DFT results

Within HSE, SrMgAg5 [I-4m2] is found to have a density of states within about 0.4 eV of the Fermi level of 0.312 states/eV per atom.

Within GGA-PBEsol, a neutral platinum vacancy (V_Pt) (site 2 of 5) in Y2Pt8P [Cm] (33-atom simulation cell, with respect to the elemental phases) is found to have a defect formation energy of 1.88 eV.

Cr4BC [I422] was studied in r²SCAN, where its volume equals 9.0 Å³/atom.

Within DFT-LDA, InSn2 [I4/mmm] (remark: doubtful) is found to have a mean Fermi velocity of 10.33 10⁵ m/s.